{"compound": "AgCa5", "space_group": "P4/mmm", "system": "(110) slab, 8.0-Å-thick slab", "method": "LDA", "remark": "doubtful: it includes the strain energy of another functional's geometry", "surface energy σ [J m⁻²]": 0.73}
{"compound": "GaPdZr2", "space_group": "P4/mmm", "system": "(110) slab, 4.3-Å-thick slab", "method": "r2SCAN+SOC", "surface energy σ [J m⁻²]": 1.57}
{"compound": "AgCuF3", "space_group": "Pnma", "system": "(100) surface, 5.5 Å film", "method": "SevenNet-l3i5 (machine-learned potential)", "surface energy σ [J m⁻²]": 0.15}
{"compound": "AuZr3Hf3Sb2", "space_group": "P-62m", "system": "(10-10) slab, 13.3-Å-thick slab", "method": "r2SCAN+SOC", "remark": "doubtful: it includes the strain energy of another functional's geometry", "surface energy σ [J m⁻²]": 1.77}
{"compound": "Co3W", "space_group": "Pmmn", "system": "(100) slab, 4.0-Å-thick slab", "method": "MACE-MPA-0 (machine-learned potential)", "surface energy σ [J m⁻²]": 2.54}
{"compound": "CoPt", "space_group": "P4/nmm", "system": "(001) surface, 14.4 Å film", "method": "MEAM (force field)", "surface energy σ [J m⁻²]": 2.23}
{"compound": "GaZr3N", "space_group": "Cmcm", "system": "(110) slab, 9.7-Å-thick slab", "method": "MACE-MPA-0 (machine-learned potential)", "surface energy σ [J m⁻²]": 1.89}
{"compound": "CaBaSi", "space_group": "Pnma", "system": "(010) slab, 12.5-Å-thick slab", "method": "r²SCAN", "surface energy σ [J m⁻²]": 0.73}